Calculated properties

BiCoRbCl₆(112̄0) surface in P312, 6.7 Å thick film / HISS / ionisation energy 8.22 eV
BiInRbCsI₆ in R3 / r2SCAN (remark: doubtful) / E_mix (ref. Cs₂InBiI₆ and Rb₂InBiI₆, both R3) 2.269 meV/atom
In₂CaTe₂S₂ in C2 / PBEsol / ΔEf -0.75 eV atom⁻¹
zinc-blende ZnPo(110) surface, 20.0 Å thick film / PBEsol / surface energy per unit area 0.27 J/m²